Formula & Symmetry & Theory & Net moment [μB per atom] \\
\hline
ScNbO$_{4}$ & I-4m2 & r²SCAN & 0.00 \\